Mo(110) (clean surface), (diisopropylamino)silane adsorbed, A = 1.12 nm² per cell | transition-state theory on rev-vdW-DF2//r2SCAN+rVV10 (remark: this method missed its lab check on desorption) | Arrhenius E$_{des}$ for intact molecular desorption at 250 °C 2.90 eV | log10 of the first-order rate constant for molecular desorption in s⁻¹ at 150 °C -16.0 | log10 of the first-order rate constant for molecular desorption in s⁻¹ at 250 °C -9.4 | log10 of the first-order rate constant for molecular desorption in s⁻¹ at 350 °C -4.9 | log10 of the first-order rate constant for molecular desorption in s⁻¹ at 450 °C -1.7
TiN(111), with a full layer of O in the places of the next N, and H on one O in three, HfCl4 adsorbed on a full inhibitor layer of trimethoxy(propyl)silane (bound by Si(nPr)(OMe)3 + H* → SiC5H13O2* + CH4O; 1.8 per nm²), 1.62 nm² cell | transition-state theory on rev-vdW-DF2//r2SCAN+rVV10 (remark: not checked against measurements; with estimated vibrations) | Arrhenius E$_{des}$ for intact molecular desorption at 250 °C 0.38 eV | log10 of the first-order rate constant for molecular desorption in s⁻¹ at 150 °C 11.9 | log10 of the first-order rate constant for molecular desorption in s⁻¹ at 250 °C 12.8
non-crystalline SiO$_2$ with 4.1 surface OH groups per square nanometer, HfCl4 adsorbed on a full inhibitor layer of butyltrihydroxysilane (bound by Si(nBu)(OH)3 + H* → SiC4H11O2* + H2O; 2.8 per nm²), less one molecule per cell,, A = 1.45 nm² per cell | transition-state theory on ωB97M-V//r2SCAN+rVV10 (remark: not checked against measurements; one patch of a glass that a learned potential made; the slab has a lower form; with estimated vibrations) | Arrhenius E$_{des}$ for intact molecular desorption at 250 °C 1.81 eV | log10 of the first-order rate constant for molecular desorption in s⁻¹ at 150 °C -3.1 | log10 of the first-order rate constant for molecular desorption in s⁻¹ at 250 °C 1.1 | log10 of the first-order rate constant for molecular desorption in s⁻¹ at 350 °C 3.8
bare W(110), tricarbonyl(1,3-cyclohexadiene)ruthenium adsorbed, 1.13 nm² cell | transition-state theory on r2SCAN+rVV10 | Arrhenius E$_{des}$ for intact molecular desorption at 250 °C 5.79 eV | log10 of the prefactor of molecular desorption in s⁻¹ at 250 °C 21.6 | log10 of the first-order rate constant for molecular desorption in s⁻¹ at 150 °C -47.3 | log10 of the first-order rate constant for molecular desorption in s⁻¹ at 250 °C -34.1 | log10 of the first-order rate constant for molecular desorption in s⁻¹ at 350 °C -25.2 | log10 of the first-order rate constant for molecular desorption in s⁻¹ at 450 °C -18.8
Ru(0001) (clean surface), tetrakis(dimethylamido)titanium adsorbed on a full inhibitor layer of aniline (bound by aniline → C6H6N* + ½ H2; 1.9 per nm²), less one molecule per cell,, A = 1.57 nm² per cell | transition-state theory on r2SCAN+rVV10 (remark: not checked against measurements; with estimated vibrations) | Arrhenius E$_{des}$ for intact molecular desorption at 250 °C 2.89 eV | log10 of the prefactor of molecular desorption in s⁻¹ at 250 °C 23.8 | log10 of the first-order rate constant for molecular desorption in s⁻¹ at 150 °C -10.6 | log10 of the first-order rate constant for molecular desorption in s⁻¹ at 250 °C -4.0 | log10 of the first-order rate constant for molecular desorption in s⁻¹ at 350 °C 0.4
non-crystalline HfO$_2$ with 6.7 surface OH groups per square nanometer, HfI4 adsorbed on a full inhibitor layer of butanethiol (bound by BuSH + OH* → C4H9S* + H2O; 3.3 per nm²), less one molecule per cell,, A = 1.19 nm² per cell | transition-state theory on HSE06-D3(BJ)//r2SCAN+rVV10 (remark: not checked against measurements; one patch of a glass that a learned potential made; with estimated vibrations) | Arrhenius E$_{des}$ for intact molecular desorption at 250 °C 2.04 eV | log10 of the first-order rate constant for molecular desorption in s⁻¹ at 150 °C -5.4 | log10 of the first-order rate constant for molecular desorption in s⁻¹ at 250 °C -0.7 | log10 of the first-order rate constant for molecular desorption in s⁻¹ at 350 °C 2.4
a-Si$_3$N$_4$ with an areal density of 4.3 per nm² for NH$_2$ and 4.3 per nm² for NH, dicarbonyl(cyclopentadienyl)(ethyl)ruthenium adsorbed on a full inhibitor layer of acetic acid (bound by AcOH + NH2* → C2H3O2* + NH3; 4.3 per nm²), A = 1.16 nm² per cell | transition-state theory on rev-vdW-DF2//r2SCAN+rVV10 (remark: not checked against measurements; one patch of a glass that a learned potential made; the slab has a lower form; with estimated vibrations) | Arrhenius E$_{des}$ for intact molecular desorption at 250 °C 0.61 eV | log10 of the first-order rate constant for molecular desorption in s⁻¹ at 150 °C 10.6 | log10 of the first-order rate constant for molecular desorption in s⁻¹ at 250 °C 12.0 | log10 of the first-order rate constant for molecular desorption in s⁻¹ at 350 °C 13.0
AlN(0001) with three NH$_2$ and one NH$_3$ per four surface Al atoms, MoOF4 adsorbed, A = 1.00 nm² per cell | transition-state theory on r2SCAN+rVV10 (remark: not checked against measurements; includes a surface proton's move; the polar slab has an unscreened field) | Arrhenius E$_{des}$ for intact molecular desorption at 250 °C 1.06 eV | log10 of the prefactor of molecular desorption in s⁻¹ at 250 °C 18.5 | log10 of the first-order rate constant for molecular desorption in s⁻¹ at 150 °C 5.9 | log10 of the first-order rate constant for molecular desorption in s⁻¹ at 250 °C 8.3 | log10 of the first-order rate constant for molecular desorption in s⁻¹ at 350 °C 10.0 | log10 of the first-order rate constant for molecular desorption in s⁻¹ at 450 °C 11.1
non-crystalline Al$_2$O$_3$ with 7.2 surface OH groups per square nanometer, (1-ethyl-1,4-cyclohexadiene)(ethylbenzene)ruthenium adsorbed, A = 1.11 nm² per cell | transition-state theory on r2SCAN+rVV10 (remark: not checked against measurements; one patch of a glass that a learned potential made; the slab has a lower form) | Arrhenius E$_{des}$ for intact molecular desorption at 250 °C 1.10 eV | log10 of the prefactor of molecular desorption in s⁻¹ at 250 °C 18.6 | log10 of the first-order rate constant for molecular desorption in s⁻¹ at 150 °C 5.5 | log10 of the first-order rate constant for molecular desorption in s⁻¹ at 250 °C 8.0 | log10 of the first-order rate constant for molecular desorption in s⁻¹ at 350 °C 9.7 | log10 of the first-order rate constant for molecular desorption in s⁻¹ at 450 °C 10.9
Cu(111) (clean surface), N,N-dimethylaniline adsorbed, A = 0.88 nm² per cell | transition-state theory on r2SCAN+rVV10 | Arrhenius E$_{des}$ for intact molecular desorption at 250 °C 1.24 eV | log10 of the prefactor of molecular desorption in s⁻¹ at 250 °C 17.3 | log10 of the first-order rate constant for molecular desorption in s⁻¹ at 150 °C 2.5 | log10 of the first-order rate constant for molecular desorption in s⁻¹ at 250 °C 5.4 | log10 of the first-order rate constant for molecular desorption in s⁻¹ at 350 °C 7.3 | log10 of the first-order rate constant for molecular desorption in s⁻¹ at 450 °C 8.6